Q: What does harmonic transition-state theory on r2SCAN+rVV10//rev-vdW-DF2 give for the reaction Al(CH3)2Cl* → Al(CH3)Cl* + CH3* on Al-terminated Al3Ta(110) (remark: the same calculation in rev-vdW-DF2 missed its lab check on barriers; the saddle has no imaginary mode on a rigid slab)?
A: The log10 of the forward rate constant in s⁻¹ at 200 °C is 8.4, the log10 of the forward rate constant in s⁻¹ at 300 °C is 9.3, the log10 of the forward rate constant in s⁻¹ at 400 °C is 9.9, the log10 of the reverse rate coefficient in s⁻¹ per surface site at 300 °C, for unit coverages of the reacting species is 11.0 and the log10 of the reaction probability per incident gas molecule at 300 °C is 0.0.

Task: estimate the r2SCAN+rVV10 result for the reaction N-H* + HfCpCl3 → N-Hf(C5H5)Cl2* + HCl (HfCpCl3 = trichloro(cyclopentadienyl)hafnium) at a full inhibitor layer of acetylacetone (enol) (bound by Hacac + NH2* → C5H7O2* + NH3; 3.4 per nm²) on amorphous Si3N4 with surface densities of 4.3 NH2 and 4.3 NH per nm² (in-plane cell area 1.16 nm²) (remark: not checked against measurements; from a constrained structure, not a true saddle; its edge-sharing tetrahedra may be unusually reactive; one patch of a glass that a learned potential made; the slab has a lower form).
Answer: ΔE‡ relative to the separated reactants 4.97 eV, activation barrier relative to the adsorbed state 6.12 eV and transition-state destabilization by the inhibitor (positive if raised), inhibited minus uninhibited surface at their respective best sites 5.62 eV

Q: What does ωB97M-V/C-PCM//B3LYP-D4 give for Si–N bond cleavage by aqueous H2PO4⁻ in the silicon nitride cluster model Si(NH2)3-NHSiH3 (3 additional explicit water molecules, 1 M etchant, associative mechanism) (remark: this method missed its lab check; the change with temperature is unreliable; probably overstates the barrier, as another protonated group would leave first; ωB97M-V's Si-N barriers are far below those from measured etch rates)?
A: The log10 k (Eyring, per bond, k in s⁻¹, 80 °C, 1 M etchant) is 4.6 and the log10 k (Eyring, per bond, k in s⁻¹, 160 °C, 1 M etchant) is 4.2.

Task: estimate the r2SCAN+rVV10 result for a C atom (bonded to 2 H and 2 C; one of 2 alike) of gaseous (1,3-cyclohexadiene)(methylcyclopentadienyl)iridium (Ir(MeCp)(chd)) (molecule in isolation).
Answer: shortest C–H bond length 1.09 Å, maximum bond distance r_max(C–H) 1.10 Å, minimum bond distance r_min(C–C) 1.52 Å and C-C bond length (max) 1.53 Å

Task: estimate the B2GP-PLYP-D3(BJ)//ωB97X-D3(BJ) result for the gas-phase dissociative ionization e⁻ + SiF3(OSiH3) → SiF2(OSiH3)⁺ + F + 2 e⁻ (remark: not checked against measurements).
Answer: 0 K thermochemical threshold energy 14.81 eV

Task: estimate the r2SCAN+rVV10 result for a single W adatom on one layer of pseudomorphic Ta on Mo(110) (remark: the added element's arrangement is assumed).
Answer: nearest-neighbor Ta distance at the saddle point of the minimum-barrier hop 2.46 Å, elevation above the unadsorbed surface's outermost atom at the activated state of the easiest hop 1.93 Å, q_Bader at the saddle point of the easiest hop -0.53 e and Hirshfeld spin moment (absolute value) of the diffusing adatom at the top of the lowest hopping barrier 0.63 Bohr magnetons

Q: What does harmonic transition-state theory on optB88-vdW//rev-vdW-DF2 give for the reaction Al(N(CH3)2)2(MeCp)* → Al(N(CH3)2)(MeCp)* + N(CH3)2* on Al/Sc-terminated Al3Sc(111) (remark: the same calculation in rev-vdW-DF2 missed its lab check on barriers)?
A: The log10 of the forward rate constant in s⁻¹ at 200 °C is 7.2, the log10 of the forward rate constant in s⁻¹ at 300 °C is 8.3, the log10 of the forward rate constant in s⁻¹ at 400 °C is 9.1, the log10 of the reverse rate coefficient in s⁻¹ per surface site at 300 °C, for unit coverages of the reacting species is 6.1 and the log10 of the reaction probability per incident gas molecule at 300 °C is 0.0.

Q: What does optB88-vdW//rev-vdW-DF2 give for the net ALD cycle Rh(CH2CHCH2)3 (g) + 15/2 HCHO (g) → Rh (s) + 9/2 C2H4 (g) + 15/2 CO (g) + 6 H2 (g) (remark: this method missed its lab check, putting depositions too far uphill)?
A: The ZPE-uncorrected reaction energy (electronic energies only) is 2.82 eV, the reaction free energy at 200 °C with each gas at 1 bar is -4.67 eV, the reaction free energy at 300 °C with each gas at 1 bar is -5.97 eV and the reaction free energy at 400 °C with each gas at 1 bar is -7.28 eV.